Calculated properties

[r2SCAN+rVV10] Ba2InTiSe5 [Cmc21]: effective mass of electrons along the crystallographic a axis = 4.8 m0, conduction-band effective mass along c = 5.3 m0, electron effective mass along b = 8.0 m0
[r2SCAN+rVV10] AuF5 [C2/c]: total spin magnetic moment with spin-orbit coupling = 0.44 μB per formula unit
[r²SCAN] Ce2TaS6 [P21/c]: per-atom electron population of the occupied Ce(5d) states = 1.9, per-atom electron population of the occupied Ce(4f) states = 1.1, centre of gravity of the occupied Ce 4f states with respect to the Fermi energy = -0.85 eV, per-atom electron population of the occupied Ta(5d) states = 3.5, per-atom electron population of the occupied S(3p) states = 4.5, centre of gravity of the occupied S 3p states with respect to the Fermi energy = -2.68 eV
[r2SCAN+U] Ca4ZnFe3Si8O24 [P2]: V_zz at the Zn nucleus = 1.27 ×10²¹ V/m², asymmetry parameter of the electric field gradient at Zn = 0.03, Zn quadrupolar coupling magnitude = 3.74 MHz, maximum zinc nuclear quadrupole resonance (NQR) frequency = 1.12 MHz
[HSE06] Ba2SrB18 [P4/mmm]: theoretical VBM–CBM gap = 0.38 eV
[r²SCAN] Bi2PuO6 [Immm]: Pu-projected spin moment magnitude from a calculation with spin-orbit coupling = 2.66 μ_B, O-projected spin moment magnitude from a calculation with spin-orbit coupling = 0.13 μ_B, total spin magnetic moment with spin-orbit coupling = 2.15 μB per formula unit
[r2SCAN+rVV10] Ba4SeSI2 [P2/m]: C44 = 29.6 GPa, C55 = 29.1 GPa, C66 = 20.2 GPa, C15 = -14.5 GPa, C25 = 14.6 GPa, C35 = 0.1 GPa
[r²SCAN] Gd3GaN [Pm-3m]: ε″ (interband, 3 eV) = 12, ε″ (interband, 5 eV) = 7.5
[r²SCAN] CaMg9Pd3 [C2/m]: reflectance at 450 nm = 63 %, reflectance at 550 nm = 78 %, reflectance at 633 nm = 82 %, reflectance at 650 nm = 82 %
[r2SCAN+U shifted to the HSE06 gap] Ca2FeO3Cl [P4/nmm]: direct-transition absorption onset at α = 1 × 10⁴ cm⁻¹ = 4.01 eV, theoretical blueshift of the absorption onset from the bandgap = 0.13 eV, direct-transition absorption onset at α = 10 × 10⁴ cm⁻¹ = 4.15 eV, direct absorption coefficient at 589 nm = 0.00 per μm, ideal PCE at 0.5 μm absorber thickness (direct transitions only) = 0.0 %
[r2SCAN+rVV10] BaLaPd2Sb2 [P-3m1]: ε″ (interband, 3 eV) = 8.5, ε″ (interband, 5 eV) = 7.2
[r²SCAN] Sr3Mg2Ag4 [C2/m]: Sr 4d contribution to N(E_F) in states per eV per Sr atom = 0.66, Ag 4d contribution to N(E_F) in states per eV per Ag atom = 0.027
[r²SCAN] CoGe [P63/mmc]: C11 = 211 GPa, C12 = 155 GPa, C13 = 133 GPa, C33 = 291 GPa, C44 = 139 GPa
[r²SCAN] Li2MgPb [Fm-3m]: shortest Li–Mg distance = 2.93 angstrom, shortest Li–Pb distance = 2.93 angstrom
[r2SCAN shifted to the HSE06 gap] SnP3O9 [P-6c2]: theoretical blueshift of the absorption onset from the bandgap = 0.04 eV, direct-transition absorption onset at α = 10 × 10⁴ cm⁻¹ = 1.40 eV, direct absorption coefficient at 589 nm = 0.00 per μm, ideal PCE at 0.5 μm absorber thickness (direct transitions only) = 16.7 %
[r2SCAN+U+rVV10] RbInVBr6 [P-31c]: per-atom electron population of the occupied Rb(4p) states = 6.0, normalized first moment of the occupied Rb 4p projected density of states about the VBM = -10.52 eV, per-atom electron population of the occupied In(5s) states = 0.9, normalized first moment of the occupied In 5s projected density of states about the VBM = -6.79 eV, per-atom electron population of the occupied In(5p) states = 1.5, per-atom electron population of the occupied V(3d) states = 3.6
[r²SCAN] La2CoCu3 [Pmm2]: average QTAIM charge of La = 1.39 e, average QTAIM charge of Co = -0.70 e, average QTAIM charge of Cu = -0.69 e
[HSE06] GdBiBr6 [C2]: theoretical lowest direct bandgap = 4.44 eV, theoretical band gap with SOC = 3.91 eV
[r2SCAN+U+rVV10] WOF3 [C2/m]: formation energy per atom = -2.60 eV/atom
[r²SCAN] Y2PdAg [P21/m]: shortest Pd–Ag distance = 2.92 angstrom, shortest Y–Pd distance = 2.96 angstrom
[HSE06] CuMoO4 (copper(II) molybdate) [P-1]: theoretical lowest direct bandgap = 3.73 eV
[r²SCAN] ScNi [Pm-3m]: unscreened Drude plasma energy = 6.59 eV, energy of the lowest plasmon mode = 13.39 eV, −ε′/ε″ (633 nm) = 0.15, solar absorptivity of the opaque material = 41 %, fraction of daylight transmitted by a 10-nm-thick film = 50 %, mean ε2 over 800–2500 nm (interband only, no Drude term) = 11
[r2SCAN+rVV10] Ba2IrSi [R3m]: wavelength of the dip in R(λ) = 400 nm, reflectance at the dip minimum = 36 %
[r²SCAN] Nb4MnPt5 [P4/mmm]: V_zz at the Mn nucleus = -0.33 ×10²¹ V/m², asymmetry parameter of the electric field gradient at Mn = 0.00, Mn quadrupolar coupling magnitude = 2.65 MHz, maximum manganese nuclear quadrupole resonance (NQR) frequency = 0.796 MHz
[r2SCAN+SOC] K2Zn3F8 [C2/m]: bandgap (r2SCAN, SOC included) = 4.96 eV
[r²SCAN] Mn4Co5Ga [P4/mmm]: V_zz at the Ga nucleus = -1.92 ×10²¹ V/m², asymmetry parameter of the electric field gradient at Ga = 0.00, Ga quadrupolar coupling magnitude = 7.95 MHz, maximum gallium nuclear quadrupole resonance (NQR) frequency = 3.97 MHz
[r²SCAN] La6Ag2C [P21/c]: shortest La–C distance = 2.59 angstrom, shortest La–Ag distance = 3.10 angstrom
[r²SCAN] MgHfRh2Ga2 [P-3m1]: average QTAIM charge of Mg = 1.60 e, average QTAIM charge of Hf = 1.62 e, average QTAIM charge of Rh = -1.46 e, average QTAIM charge of Ga = -0.15 e
[r²SCAN] Mg6Rh2Au [P-3m1]: width of the hyperbolic region = 0.00 eV, mean ε2 over 800–2500 nm (interband only, no Drude term) = 34
[r²SCAN] Mn2Pt5Ga [Pbam] (remark: metallic, and in good metals electrons carry most of the heat): Pugh's ratio B/G = 2.78, longitudinal speed of sound = 4.34 km/s, S-wave velocity V_S = 2.14 km/s, average elastic wave velocity v_m = 2.40 km/s, Debye temperature T_D = 291 K, κ_min = 0.79 W/m·K
[r²SCAN] Hf2Ni2Pt [P4/mbm]: C11 = 280 GPa, C12 = 153 GPa, C13 = 155 GPa, C33 = 235 GPa, C44 = 80.6 GPa, C66 = 84.9 GPa
[r²SCAN] LaY2Ga [P4/mmm]: width of the hyperbolic region = 0.00 eV, mean ε2 over 800–2500 nm (interband only, no Drude term) = 31